Relaxed structures from a DFT study of a neutral Ga atom on In's site in clean InAs(001)-β2(2×4)

They can include metastable forms and reference structures, such as a clean host or a free molecule. Learned potentials proposed many of the starting structures, and made any amorphous part.

A slab (As88GaH24In75), relaxed in r2SCAN+rVV10 with the first 56 atoms held:
188
Lattice="17.2042 0 0 0 17.2042 0 0 0 27.5" pbc="T T F"
H 0.987 0 6
H 3.314 0 6
H 7.615 0 6
H 9.589 0 6
H 11.916 0 6
H 16.217 0 6
H 3.314 4.301 6
H 5.288 4.301 6
H 7.615 4.301 6
H 11.916 4.301 6
H 13.89 4.301 6
H 16.217 4.301 6
H 0.987 8.602 6
H 3.314 8.602 6
H 7.615 8.602 6
H 9.589 8.602 6
H 11.916 8.602 6
H 16.217 8.602 6
H 3.314 12.903 6
H 5.288 12.903 6
H 7.615 12.903 6
H 11.916 12.903 6
H 13.89 12.903 6
H 16.217 12.903 6
As 2.15 0 6.994
As 6.452 0 6.994
As 10.753 0 6.994
As 15.054 0 6.994
As 2.15 4.301 6.994
As 6.452 4.301 6.994
As 10.753 4.301 6.994
As 15.054 4.301 6.994
As 2.15 8.602 6.994
As 6.452 8.602 6.994
As 10.753 8.602 6.994
As 15.054 8.602 6.994
As 2.15 12.903 6.994
As 6.452 12.903 6.994
As 10.753 12.903 6.994
As 15.054 12.903 6.994
In 2.15 2.15 8.514
In 6.452 2.15 8.514
In 10.753 2.15 8.514
In 15.054 2.15 8.514
In 2.15 6.452 8.514
In 6.452 6.452 8.514
In 10.753 6.452 8.514
In 15.054 6.452 8.514
In 2.15 10.753 8.514
In 6.452 10.753 8.514
In 10.753 10.753 8.514
In 15.054 10.753 8.514
In 2.15 15.054 8.514
In 6.452 15.054 8.514
In 10.753 15.054 8.514
In 15.054 15.054 8.514
As 4.318 2.101 10.049
As 12.926 2.094 10.042
As 0.022 2.168 10.043
As 8.632 2.175 10.05
As 0.023 6.427 10.029
As 8.622 6.42 10.025
As 4.325 6.503 10.024
As 12.924 6.509 10.028
As 4.318 10.707 10.049
As 12.926 10.702 10.043
As 0.023 10.776 10.043
As 8.632 10.781 10.05
As 0.024 15.028 10.03
As 8.622 15.021 10.026
As 4.325 15.104 10.025
As 12.923 15.11 10.029
In 4.354 4.317 11.495
In 12.972 4.308 11.478
In 0.059 8.594 11.549
In 8.677 8.585 11.537
In 4.353 12.921 11.499
In 12.97 12.913 11.486
In 8.677 17.185 11.541
In 0.12 4.304 11.566
In 8.739 4.314 11.582
In 4.418 8.589 11.621
In 13.035 8.598 11.63
In 0.123 12.908 11.574
In 8.74 12.917 11.587
In 0.062 17.192 11.554
In 4.419 17.189 11.624
In 13.031 17.196 11.634
As 6.523 4.295 13.001
As 15.124 4.326 13.004
As 6.523 12.9 13.007
As 15.125 12.931 13.009
As 2.248 4.347 13.074
As 10.889 4.345 13.074
As 2.221 8.559 13.092
As 6.568 8.602 13.122
As 10.829 8.558 13.091
As 10.886 12.949 13.085
As 2.252 12.951 13.085
As 2.224 17.161 13.1
As 6.568 17.199 13.128
As 10.826 17.16 13.1
As 15.169 8.575 13.153
As 15.169 17.168 13.154
In 2.286 2.173 14.526
In 10.793 2.172 14.525
In 15.139 2.204 14.549
In 2.283 10.767 14.526
In 10.795 10.766 14.525
In 6.538 2.193 14.582
In 6.539 6.403 14.569
In 15.141 6.384 14.648
In 6.538 10.795 14.585
In 15.14 10.813 14.558
In 6.539 15.002 14.582
In 2.146 6.433 14.69
In 10.934 6.431 14.689
In 2.154 15.037 14.705
In 10.927 15.036 14.704
In 15.141 14.983 14.662
As 0.137 2.211 15.988
As 12.941 2.189 15.991
As 0.139 10.821 15.997
As 12.938 10.8 15.999
As 4.397 2.231 16.097
As 8.681 2.242 16.094
As 4.382 6.373 16.084
As 8.699 6.363 16.081
As 4.394 10.819 16.099
As 8.684 10.83 16.096
As 4.388 14.979 16.109
As 8.693 14.969 16.106
As 0.008 6.411 16.289
As 13.072 6.414 16.29
As 0.012 15.01 16.302
As 13.068 15.013 16.303
In 4.359 0.006 17.475
In 8.722 0.007 17.46
In 4.355 8.589 17.468
In 8.727 8.589 17.452
In 13.287 0.142 17.587
In 17.003 0.15 17.572
In 13.29 8.743 17.58
In 17 8.751 17.567
In 13.184 4.148 17.736
In 17.102 4.155 17.747
In 4.472 4.314 17.748
In 4.449 12.898 17.749
In 8.611 4.314 17.755
In 13.175 12.75 17.76
In 17.109 12.758 17.77
In 8.635 12.899 17.757
As 2.113 -0.001 18.914
As 10.962 -0.002 18.909
As 6.545 0.064 18.889
As 6.546 8.539 18.883
As 2.108 8.597 18.908
As 10.968 8.598 18.903
As 2.236 4.268 19.243
As 10.851 4.269 19.244
As 15.149 0.885 19.315
As 15.149 9.479 19.315
As 2.244 12.874 19.29
As 10.842 12.874 19.294
As 15.14 3.38 19.369
As 15.14 11.974 19.38
As 6.54 12.902 19.425
As 6.54 4.431 19.464
In 2.918 6.572 20.337
In 10.164 6.573 20.334
In 2.896 1.987 20.404
In 10.187 1.987 20.403
In 2.919 10.564 20.414
In 10.163 10.563 20.415
In 2.894 15.2 20.394
In 10.186 15.201 20.394
Ga 6.543 6.779 20.579
In 6.543 1.965 20.726
In 6.543 10.469 20.688
In 6.543 15.344 20.691
As 4.62 7.265 22.151
As 8.466 7.261 22.154
As 4.458 1.255 22.321
As 8.627 1.256 22.322
As 4.495 9.746 22.295
As 8.589 9.743 22.296
As 4.461 15.976 22.305
As 8.623 15.976 22.307

A slab (As88GaH24In75), relaxed in r2SCAN+rVV10 with the first 56 atoms held:
188
Lattice="17.2042 0 0 0 17.2042 0 0 0 27.5" pbc="T T F"
H 0.987 0 6
H 3.314 0 6
H 7.615 0 6
H 9.589 0 6
H 11.916 0 6
H 16.217 0 6
H 3.314 4.301 6
H 5.288 4.301 6
H 7.615 4.301 6
H 11.916 4.301 6
H 13.89 4.301 6
H 16.217 4.301 6
H 0.987 8.602 6
H 3.314 8.602 6
H 7.615 8.602 6
H 9.589 8.602 6
H 11.916 8.602 6
H 16.217 8.602 6
H 3.314 12.903 6
H 5.288 12.903 6
H 7.615 12.903 6
H 11.916 12.903 6
H 13.89 12.903 6
H 16.217 12.903 6
As 2.15 0 6.994
As 6.452 0 6.994
As 10.753 0 6.994
As 15.054 0 6.994
As 2.15 4.301 6.994
As 6.452 4.301 6.994
As 10.753 4.301 6.994
As 15.054 4.301 6.994
As 2.15 8.602 6.994
As 6.452 8.602 6.994
As 10.753 8.602 6.994
As 15.054 8.602 6.994
As 2.15 12.903 6.994
As 6.452 12.903 6.994
As 10.753 12.903 6.994
As 15.054 12.903 6.994
In 2.15 2.15 8.514
In 6.452 2.15 8.514
In 10.753 2.15 8.514
In 15.054 2.15 8.514
In 2.15 6.452 8.514
In 6.452 6.452 8.514
In 10.753 6.452 8.514
In 15.054 6.452 8.514
In 2.15 10.753 8.514
In 6.452 10.753 8.514
In 10.753 10.753 8.514
In 15.054 10.753 8.514
In 2.15 15.054 8.514
In 6.452 15.054 8.514
In 10.753 15.054 8.514
In 15.054 15.054 8.514
As 4.317 2.099 10.048
As 12.927 2.095 10.042
As 0.022 2.167 10.043
As 8.631 2.175 10.05
As 0.023 6.426 10.029
As 8.622 6.419 10.024
As 4.324 6.503 10.024
As 12.925 6.509 10.027
As 4.318 10.708 10.049
As 12.927 10.702 10.043
As 0.022 10.776 10.043
As 8.631 10.781 10.05
As 0.022 15.028 10.031
As 8.622 15.021 10.026
As 4.325 15.104 10.026
As 12.925 15.111 10.029
In 4.348 4.315 11.492
In 12.973 4.309 11.478
In 0.058 8.595 11.549
In 8.677 8.585 11.536
In 4.355 12.921 11.502
In 12.975 12.914 11.485
In 8.678 17.184 11.541
In 0.12 4.303 11.566
In 8.739 4.314 11.582
In 4.415 8.59 11.62
In 13.038 8.598 11.63
In 0.117 12.909 11.575
In 8.741 12.918 11.587
In 0.054 17.192 11.556
In 4.418 17.187 11.627
In 13.037 17.197 11.635
As 6.519 4.292 12.996
As 15.126 4.327 13.005
As 6.526 12.899 13.01
As 15.123 12.932 13.019
As 2.246 4.345 13.076
As 10.889 4.343 13.072
As 2.22 8.556 13.093
As 6.566 8.602 13.12
As 10.83 8.558 13.087
As 2.248 12.951 13.081
As 10.89 12.952 13.079
As 2.219 17.151 13.096
As 6.57 17.199 13.13
As 10.83 17.156 13.095
As 15.171 8.577 13.155
As 15.167 17.18 13.166
In 2.272 2.162 14.517
In 10.801 2.166 14.519
In 2.279 10.769 14.52
In 10.803 10.769 14.517
In 6.54 2.195 14.583
In 15.132 2.218 14.568
In 6.525 6.4 14.559
In 15.149 6.384 14.648
In 6.543 10.793 14.587
In 15.138 10.81 14.568
In 6.544 15.003 14.585
In 2.147 6.431 14.695
In 10.931 6.432 14.684
In 2.152 15.031 14.708
In 10.931 15.035 14.703
In 15.14 14.99 14.667
As 0.137 2.222 16.001
As 12.93 2.219 16.012
As 0.142 10.817 16.002
As 12.934 10.797 16.009
As 4.385 2.207 16.079
As 8.692 2.239 16.086
As 4.38 6.369 16.092
As 8.687 6.362 16.064
As 4.391 10.82 16.088
As 8.698 10.833 16.088
As 4.389 14.965 16.107
As 8.701 14.971 16.107
As 0.011 6.413 16.299
As 13.074 6.416 16.279
As 0.011 15.014 16.307
As 13.066 15.024 16.31
In 8.722 8.586 17.433
In 8.73 0.011 17.459
In 4.344 8.596 17.463
In 4.354 17.196 17.471
In 13.28 0.159 17.59
In 16.998 0.156 17.578
In 13.29 8.732 17.582
In 17.005 8.752 17.581
In 4.433 4.282 17.725
In 8.629 4.317 17.736
In 13.159 4.181 17.771
In 17.095 4.162 17.77
In 13.182 12.756 17.76
In 17.11 12.757 17.771
In 4.464 12.886 17.754
In 8.641 12.897 17.756
As 2.113 0.001 18.916
As 10.959 0.073 18.922
As 10.958 8.523 18.899
As 2.118 8.6 18.929
As 6.546 8.592 18.851
As 6.545 17.193 18.876
As 15.143 0.889 19.322
As 2.237 4.279 19.277
As 10.817 4.425 19.297
As 15.144 9.476 19.321
As 2.249 12.873 19.281
As 10.855 12.883 19.282
As 15.127 3.384 19.385
As 6.528 4.261 19.387
As 15.142 11.973 19.382
As 6.558 12.875 19.434
Ga 10.194 6.65 20.234
In 2.901 1.981 20.417
In 10.174 2.081 20.422
In 2.925 6.589 20.385
In 10.213 10.547 20.389
In 2.928 10.578 20.423
In 2.894 15.196 20.386
In 10.21 15.234 20.378
In 6.577 6.665 20.638
In 6.539 1.87 20.71
In 6.585 10.447 20.71
In 6.557 15.3 20.704
As 8.784 7.218 22.092
As 4.464 1.217 22.327
As 8.622 1.251 22.323
As 4.523 7.323 22.289
As 8.679 9.697 22.281
As 4.507 9.805 22.32
As 4.462 15.94 22.303
As 8.645 15.972 22.303

A slab (As88GaH24In75), relaxed in r2SCAN+rVV10 with the first 56 atoms held:
188
Lattice="17.2042 0 0 0 17.2042 0 0 0 27.5" pbc="T T F"
H 0.987 0 6
H 3.314 0 6
H 7.615 0 6
H 9.589 0 6
H 11.916 0 6
H 16.217 0 6
H 3.314 4.301 6
H 5.288 4.301 6
H 7.615 4.301 6
H 11.916 4.301 6
H 13.89 4.301 6
H 16.217 4.301 6
H 0.987 8.602 6
H 3.314 8.602 6
H 7.615 8.602 6
H 9.589 8.602 6
H 11.916 8.602 6
H 16.217 8.602 6
H 3.314 12.903 6
H 5.288 12.903 6
H 7.615 12.903 6
H 11.916 12.903 6
H 13.89 12.903 6
H 16.217 12.903 6
As 2.15 0 6.994
As 6.452 0 6.994
As 10.753 0 6.994
As 15.054 0 6.994
As 2.15 4.301 6.994
As 6.452 4.301 6.994
As 10.753 4.301 6.994
As 15.054 4.301 6.994
As 2.15 8.602 6.994
As 6.452 8.602 6.994
As 10.753 8.602 6.994
As 15.054 8.602 6.994
As 2.15 12.903 6.994
As 6.452 12.903 6.994
As 10.753 12.903 6.994
As 15.054 12.903 6.994
In 2.15 2.15 8.514
In 6.452 2.15 8.514
In 10.753 2.15 8.514
In 15.054 2.15 8.514
In 2.15 6.452 8.514
In 6.452 6.452 8.514
In 10.753 6.452 8.514
In 15.054 6.452 8.514
In 2.15 10.753 8.514
In 6.452 10.753 8.514
In 10.753 10.753 8.514
In 15.054 10.753 8.514
In 2.15 15.054 8.514
In 6.452 15.054 8.514
In 10.753 15.054 8.514
In 15.054 15.054 8.514
As 12.927 2.097 10.044
As 0.021 2.171 10.045
As 0.023 6.423 10.029
As 8.622 6.417 10.025
As 4.324 6.499 10.024
As 12.925 6.506 10.028
As 4.317 10.705 10.049
As 12.927 10.699 10.043
As 0.022 10.773 10.044
As 8.631 10.779 10.05
As 0.023 15.032 10.029
As 8.622 15.023 10.025
As 4.324 15.108 10.024
As 12.925 15.112 10.027
As 4.318 2.103 10.05
As 8.632 2.176 10.051
In 4.355 4.317 11.501
In 12.975 4.309 11.484
In 0.058 8.589 11.549
In 8.676 8.581 11.536
In 4.349 12.923 11.492
In 12.974 12.913 11.479
In 8.678 17.186 11.541
In 0.117 4.305 11.574
In 8.741 4.314 11.586
In 4.415 8.584 11.62
In 13.037 8.594 11.63
In 0.119 12.911 11.567
In 8.739 12.918 11.582
In 0.055 17.196 11.555
In 4.419 17.191 11.626
In 13.037 17.198 11.634
As 6.526 4.296 13.01
As 15.122 4.331 13.018
As 6.519 12.904 12.996
As 15.126 12.936 13.007
As 2.248 4.349 13.079
As 10.891 4.344 13.079
As 10.829 8.55 13.088
As 2.219 8.554 13.093
As 6.566 8.592 13.12
As 2.246 12.954 13.077
As 10.889 12.952 13.073
As 2.22 17.164 13.095
As 6.57 17.2 13.129
As 10.831 17.155 13.095
As 15.17 8.571 13.156
As 15.167 17.171 13.166
In 2.282 2.17 14.526
In 10.801 2.163 14.522
In 2.273 10.77 14.514
In 10.802 10.766 14.505
In 15.148 10.814 14.549
In 6.544 2.192 14.589
In 15.138 2.209 14.565
In 6.543 6.401 14.583
In 6.524 10.795 14.562
In 6.542 15.001 14.579
In 2.15 6.431 14.7
In 10.933 6.429 14.697
In 15.14 6.389 14.668
In 2.146 15.039 14.696
In 10.933 15.032 14.701
In 15.134 14.981 14.669
As 0.141 2.222 16.001
As 12.936 2.191 16.008
As 0.14 10.822 15.999
As 12.944 10.801 15.979
As 4.394 2.229 16.094
As 8.695 2.224 16.094
As 4.385 6.374 16.1
As 8.703 6.36 16.1
As 4.384 10.825 16.079
As 8.679 10.834 16.051
As 4.381 14.987 16.092
As 8.7 14.957 16.099
As 0.014 6.415 16.305
As 13.064 6.418 16.31
As 0.01 15.016 16.302
As 13.062 15.001 16.315
In 8.719 8.615 17.43
In 4.355 0.005 17.471
In 4.344 8.605 17.462
In 8.733 17.191 17.461
In 13.283 0.135 17.595
In 17.002 0.156 17.575
In 13.287 8.761 17.579
In 17.005 8.759 17.58
In 4.433 12.906 17.724
In 8.625 12.873 17.735
In 13.181 4.15 17.759
In 17.111 4.161 17.772
In 4.463 4.302 17.753
In 8.641 4.291 17.755
In 13.154 12.726 17.766
In 17.095 12.762 17.767
As 2.115 0.018 18.916
As 6.547 0.012 18.876
As 2.118 8.621 18.928
As 6.544 8.612 18.851
As 10.952 8.695 18.899
As 10.963 17.15 18.924
As 15.148 0.879 19.323
As 2.249 4.296 19.281
As 10.854 4.285 19.282
As 15.145 9.48 19.321
As 10.809 12.746 19.297
As 2.236 12.892 19.275
As 15.143 3.374 19.384
As 6.557 4.302 19.434
As 15.132 11.975 19.383
As 6.526 12.916 19.387
Ga 10.178 10.539 20.26
In 2.907 1.996 20.419
In 10.201 1.956 20.412
In 2.918 6.613 20.39
In 10.216 6.64 20.356
In 2.934 10.603 20.415
In 10.181 15.112 20.39
In 2.889 15.211 20.385
In 6.557 1.884 20.723
In 6.585 6.737 20.691
In 6.575 10.519 20.656
In 6.538 15.314 20.691
As 8.777 9.951 22.113
As 4.47 1.228 22.326
As 8.638 1.197 22.325
As 4.501 7.363 22.297
As 8.684 7.469 22.26
As 4.527 9.845 22.307
As 8.626 15.918 22.304
As 4.457 15.951 22.305

A slab (As88GaH24In75), relaxed in r2SCAN+rVV10 with the first 56 atoms held:
188
Lattice="17.2042 0 0 0 17.2042 0 0 0 27.5" pbc="T T F"
H 0.987 0 6
H 3.314 0 6
H 7.615 0 6
H 9.589 0 6
H 11.916 0 6
H 16.217 0 6
H 3.314 4.301 6
H 5.288 4.301 6
H 7.615 4.301 6
H 11.916 4.301 6
H 13.89 4.301 6
H 16.217 4.301 6
H 0.987 8.602 6
H 3.314 8.602 6
H 7.615 8.602 6
H 9.589 8.602 6
H 11.916 8.602 6
H 16.217 8.602 6
H 3.314 12.903 6
H 5.288 12.903 6
H 7.615 12.903 6
H 11.916 12.903 6
H 13.89 12.903 6
H 16.217 12.903 6
As 2.15 0 6.994
As 6.452 0 6.994
As 10.753 0 6.994
As 15.054 0 6.994
As 2.15 4.301 6.994
As 6.452 4.301 6.994
As 10.753 4.301 6.994
As 15.054 4.301 6.994
As 2.15 8.602 6.994
As 6.452 8.602 6.994
As 10.753 8.602 6.994
As 15.054 8.602 6.994
As 2.15 12.903 6.994
As 6.452 12.903 6.994
As 10.753 12.903 6.994
As 15.054 12.903 6.994
In 2.15 2.15 8.514
In 6.452 2.15 8.514
In 10.753 2.15 8.514
In 15.054 2.15 8.514
In 2.15 6.452 8.514
In 6.452 6.452 8.514
In 10.753 6.452 8.514
In 15.054 6.452 8.514
In 2.15 10.753 8.514
In 6.452 10.753 8.514
In 10.753 10.753 8.514
In 15.054 10.753 8.514
In 2.15 15.054 8.514
In 6.452 15.054 8.514
In 10.753 15.054 8.514
In 15.054 15.054 8.514
As 12.925 2.103 10.047
As 0.023 2.171 10.042
As 0.023 6.426 10.027
As 8.622 6.418 10.023
As 4.324 6.501 10.023
As 12.924 6.508 10.027
As 4.317 10.706 10.048
As 12.927 10.7 10.042
As 0.022 10.773 10.042
As 8.631 10.78 10.048
As 0.023 15.028 10.028
As 8.622 15.02 10.025
As 4.326 15.099 10.028
As 12.923 15.105 10.032
As 4.319 2.107 10.052
As 8.632 2.179 10.05
In 4.358 4.323 11.505
In 12.964 4.317 11.493
In 0.059 8.591 11.549
In 8.677 8.583 11.533
In 4.357 12.915 11.505
In 12.963 12.906 11.492
In 0.06 17.194 11.549
In 8.679 17.186 11.535
In 0.121 4.307 11.569
In 8.742 4.317 11.585
In 4.413 8.587 11.617
In 13.038 8.596 11.628
In 0.121 12.907 11.568
In 8.741 12.916 11.584
In 4.419 17.188 11.62
In 13.036 17.198 11.628
As 6.532 4.31 13.014
As 15.125 4.332 13.007
As 6.531 12.888 13.013
As 15.125 12.933 13.005
As 2.249 4.35 13.08
As 10.879 4.364 13.095
As 2.22 8.555 13.093
As 6.564 8.598 13.113
As 10.83 8.553 13.082
As 2.247 12.947 13.081
As 10.877 12.93 13.094
As 2.222 17.155 13.092
As 6.571 17.2 13.122
As 10.83 17.156 13.089
As 15.17 8.572 13.153
As 15.171 17.175 13.152
In 2.28 2.165 14.516
In 10.8 2.167 14.512
In 10.776 10.743 14.538
In 2.276 10.764 14.523
In 6.541 2.195 14.575
In 15.143 2.21 14.551
In 6.552 6.418 14.587
In 6.549 10.778 14.588
In 15.142 10.812 14.55
In 6.542 15.001 14.571
In 2.15 6.435 14.701
In 15.14 6.386 14.656
In 10.909 6.456 14.717
In 2.15 15.033 14.699
In 10.93 15.031 14.692
In 15.144 14.988 14.654
As 0.141 2.216 15.992
As 12.942 2.197 15.988
As 0.135 10.814 15.999
As 12.938 10.807 15.982
As 4.393 2.217 16.079
As 8.691 2.247 16.077
As 4.389 6.374 16.094
As 8.685 6.491 16.149
As 8.677 10.709 16.135
As 4.393 10.823 16.081
As 4.387 14.978 16.092
As 8.697 14.95 16.09
As 0.009 6.411 16.299
As 13.066 6.416 16.292
As 0.011 15.011 16.299
As 13.071 15.021 16.29
In 8.729 0 17.442
Ga 8.682 8.603 17.419
In 4.356 -0.001 17.463
In 4.403 8.602 17.461
In 13.292 0.147 17.577
In 17.003 0.152 17.57
In 16.99 8.749 17.577
In 13.236 8.753 17.574
In 13.185 4.152 17.741
In 4.458 4.291 17.731
In 8.641 4.336 17.721
In 13.182 12.757 17.74
In 4.456 12.899 17.732
In 8.639 12.856 17.721
In 17.106 4.155 17.761
In 17.099 12.755 17.764
As 10.803 8.618 18.733
As 6.661 8.603 18.795
As 2.117 0.011 18.91
As 6.549 0.001 18.866
As 10.964 0.013 18.893
As 2.135 8.615 18.888
As 10.852 4.29 19.249
As 10.85 12.886 19.249
As 15.148 0.878 19.316
As 2.247 4.282 19.263
As 15.112 9.469 19.313
As 2.243 12.889 19.263
As 15.14 3.373 19.373
As 6.557 4.285 19.399
As 15.129 11.967 19.375
As 6.554 12.894 19.4
In 10.185 6.624 20.31
In 10.173 10.576 20.346
In 2.91 1.989 20.41
In 10.187 1.996 20.397
In 2.916 6.604 20.351
In 2.929 10.593 20.388
In 2.898 15.205 20.377
In 10.198 15.202 20.363
In 6.605 6.711 20.641
In 6.557 1.88 20.705
In 6.604 10.475 20.66
In 6.557 15.307 20.687
As 4.522 7.343 22.239
As 4.476 1.224 22.316
As 8.637 1.226 22.316
As 8.676 7.344 22.28
As 4.53 9.824 22.263
As 8.669 9.823 22.303
As 4.469 15.946 22.293
As 8.645 15.948 22.292

A slab (As88GaH24In75), relaxed in r2SCAN+rVV10 with the first 56 atoms held:
188
Lattice="17.2042 0 0 0 17.2042 0 0 0 27.5" pbc="T T F"
H 0.987 0 6
H 3.314 0 6
H 7.615 0 6
H 9.589 0 6
H 11.916 0 6
H 16.217 0 6
H 3.314 4.301 6
H 5.288 4.301 6
H 7.615 4.301 6
H 11.916 4.301 6
H 13.89 4.301 6
H 16.217 4.301 6
H 0.987 8.602 6
H 3.314 8.602 6
H 7.615 8.602 6
H 9.589 8.602 6
H 11.916 8.602 6
H 16.217 8.602 6
H 3.314 12.903 6
H 5.288 12.903 6
H 7.615 12.903 6
H 11.916 12.903 6
H 13.89 12.903 6
H 16.217 12.903 6
As 2.15 0 6.994
As 6.452 0 6.994
As 10.753 0 6.994
As 15.054 0 6.994
As 2.15 4.301 6.994
As 6.452 4.301 6.994
As 10.753 4.301 6.994
As 15.054 4.301 6.994
As 2.15 8.602 6.994
As 6.452 8.602 6.994
As 10.753 8.602 6.994
As 15.054 8.602 6.994
As 2.15 12.903 6.994
As 6.452 12.903 6.994
As 10.753 12.903 6.994
As 15.054 12.903 6.994
In 2.15 2.15 8.514
In 6.452 2.15 8.514
In 10.753 2.15 8.514
In 15.054 2.15 8.514
In 2.15 6.452 8.514
In 6.452 6.452 8.514
In 10.753 6.452 8.514
In 15.054 6.452 8.514
In 2.15 10.753 8.514
In 6.452 10.753 8.514
In 10.753 10.753 8.514
In 15.054 10.753 8.514
In 2.15 15.054 8.514
In 6.452 15.054 8.514
In 10.753 15.054 8.514
In 15.054 15.054 8.514
As 4.318 2.101 10.049
As 12.926 2.096 10.043
As 0.022 2.17 10.041
As 8.632 2.176 10.049
As 0.023 6.427 10.027
As 8.622 6.42 10.024
As 4.325 6.504 10.024
As 12.924 6.51 10.028
As 12.925 10.694 10.046
As 0.022 10.775 10.041
As 0.023 15.026 10.026
As 8.622 15.022 10.025
As 4.326 15.109 10.027
As 12.922 15.116 10.031
As 4.319 10.701 10.052
As 8.632 10.778 10.051
In 4.35 4.318 11.492
In 12.971 4.31 11.478
In 0.057 8.594 11.546
In 8.678 8.582 11.54
In 4.354 12.92 11.493
In 12.972 12.912 11.477
In 0.057 17.192 11.546
In 8.678 17.185 11.539
In 13.025 -0.001 11.643
In 0.12 4.306 11.565
In 8.74 4.315 11.58
In 4.426 8.582 11.63
In 13.027 8.59 11.643
In 0.122 12.908 11.568
In 8.742 12.917 11.583
In 4.425 17.193 11.631
As 6.522 4.296 12.995
As 15.125 4.332 13.002
As 6.525 12.898 13
As 15.126 12.934 13.003
As 6.577 0.006 13.137
As 2.247 4.349 13.074
As 10.886 4.348 13.074
As 10.819 8.539 13.11
As 2.22 8.559 13.089
As 6.578 8.585 13.138
As 10.89 12.949 13.076
As 2.249 12.952 13.075
As 2.219 17.153 13.09
As 10.817 17.172 13.111
As 15.17 8.577 13.154
As 15.17 17.173 13.153
In 2.272 2.164 14.509
In 10.774 2.187 14.54
In 15.14 2.211 14.545
In 2.28 10.771 14.515
In 10.801 10.766 14.514
In 6.55 2.209 14.593
In 6.553 6.382 14.588
In 15.139 6.386 14.65
In 6.542 10.793 14.578
In 15.144 10.818 14.554
In 6.541 15.002 14.573
In 2.143 6.435 14.691
In 10.91 6.41 14.72
In 2.147 15.033 14.7
In 10.932 15.034 14.696
In 15.145 14.984 14.656
As 0.135 2.223 15.991
As 12.939 2.194 15.98
As 0.143 10.829 15.995
As 12.943 10.806 15.99
As 4.384 2.21 16.07
As 8.677 2.329 16.143
As 4.381 6.379 16.081
As 4.391 10.826 16.081
As 8.693 10.817 16.082
As 4.386 14.969 16.093
As 8.697 14.976 16.093
As 8.685 6.26 16.155
As 0.008 6.418 16.291
As 13.069 6.417 16.288
As 0.012 15.017 16.302
As 13.072 15.016 16.293
In 8.728 0.031 17.431
In 8.73 8.564 17.431
In 4.355 8.602 17.456
In 4.353 17.198 17.457
In 13.294 0.147 17.571
In 16.998 0.159 17.57
In 13.296 8.749 17.571
In 17.003 8.76 17.566
In 13.144 4.149 17.733
In 4.481 4.293 17.703
Ga 8.628 4.292 17.687
In 4.457 12.895 17.743
In 8.637 12.895 17.743
In 17.098 4.165 17.755
In 13.182 12.755 17.751
In 17.116 12.763 17.771
As 2.114 0.007 18.907
As 10.965 0.004 18.881
As 2.117 8.612 18.905
As 6.551 8.618 18.853
As 10.967 8.611 18.881
As 6.55 17.186 18.854
As 10.707 4.279 19.097
As 2.263 4.282 19.233
As 15.142 0.893 19.315
As 6.66 4.286 19.271
As 15.149 9.482 19.315
As 2.252 12.885 19.284
As 10.851 12.884 19.268
As 15.117 3.387 19.368
As 15.143 11.976 19.379
As 6.549 12.888 19.422
In 10.155 2.001 20.339
In 10.173 6.582 20.308
In 2.916 1.996 20.385
In 2.901 6.591 20.353
In 2.922 10.58 20.413
In 10.192 10.58 20.399
In 2.906 15.211 20.384
In 10.205 15.208 20.37
In 6.577 1.905 20.64
In 6.578 6.675 20.62
In 6.566 10.475 20.712
In 6.564 15.308 20.693
As 8.636 1.248 22.284
As 4.505 1.264 22.281
As 4.498 7.299 22.256
As 8.644 7.312 22.259
As 4.49 9.781 22.309
As 8.645 9.793 22.312
As 4.481 15.986 22.288
As 8.65 15.971 22.291
